Calculated properties

1. adsorbed Ru(CH3C(CH)CHC(CH2)CH3) on Ru(0001): r2SCAN+rVV10//rev-vdW-DF2 (remark: the same calculation in rev-vdW-DF2 missed its lab check) E_f [reference phases: Ru(s), CH4(g), H2(g)] 6.43 eV